According to LDA, a bilayer of α-In2Se3-type In2S3 (fourfold side down) on α-In2Se3-type In2S3 (fourfold side up) midway between AcBbA BcCaB and AcBbA CaAbC stacking (sites lettered from the bottom, anions in capitals, doped by two symmetric gates, carriers at 300 K, atoms held fixed) (remark: not checked against measurements) has an electronic free energy relative to AcBbA BcCaB stacking with 3×10¹³ holes per cm² of 20.17 meV per unit cell, an electronic free energy relative to AcBbA BcCaB stacking with 1×10¹³ holes per cm² of 20.53 meV per unit cell, an electronic free energy relative to AcBbA BcCaB stacking with 0.3×10¹³ holes per cm² of 20.57 meV per unit cell, an electronic free energy relative to AcBbA BcCaB stacking with no carriers of 20.57 meV per unit cell, an electronic free energy relative to AcBbA BcCaB stacking with 0.3×10¹³ electrons per cm² of 20.57 meV per unit cell and an electronic free energy relative to AcBbA BcCaB stacking with 1×10¹³ electrons per cm² of 20.53 meV per unit cell.